Simulation summary

HSE06 gives the (21-30) surface of wurtzite cadmium telluride (space group P6_3mc) (terminated by CdTe over CdTe, from the bulk band edges) an electron affinity (EA) of 4.10 eV. In the lab, CdTe (zinc blende, F-43m) shows an electron affinity of 4.3 eV. HSE06 predicts that the (11-2) surface of KBe2B3O7 (space group C2/c) (terminated by KBeO over Be, from the bulk band edges) has an electron affinity (EA) of 0.32 eV.